B1 YN by DFT (PBEsol) => longitudinal speed of sound in a polycrystal 7.576 km/s, transverse speed of sound in a polycrystal 4.645 km/s, elastic Debye temperature 628.8 K
L12 YAl3 by PET-MAD-S 1.6 (machine-learned potential) => longitudinal speed of sound in a polycrystal 6.360 km/s, transverse speed of sound in a polycrystal 4.018 km/s, elastic Debye temperature 491.6 K
LiPtAl2 (space group Fm-3m, #225) by PET-OMAD-S (machine-learned potential) => longitudinal speed of sound in a polycrystal 4.928 km/s, transverse speed of sound in a polycrystal 2.545 km/s, elastic Debye temperature 354.1 K
NaCl-type LaP by PET-OMAD-S (machine-learned potential) => longitudinal speed of sound in a polycrystal 4.247 km/s, transverse speed of sound in a polycrystal 1.961 km/s, elastic Debye temperature 219.4 K